Simulation summary

Compound	Symmetry	Theory	net magnetic moment μ [μ_B/atom]
TlMnTiO4	Pnma	PBE+U	0.00